First-principles data

* rhombohedral barium strontium manganese oxide BaSr2Mn2O8 [R3m, no. 160]: PET-OMat-S (machine-learned potential) (remark: doubtful: the cell and its end members may not have kept one structure) E_mix (ref. Ba3Mn2O8 and Sr3Mn2O8, both R-3m) 14.93 meV/atom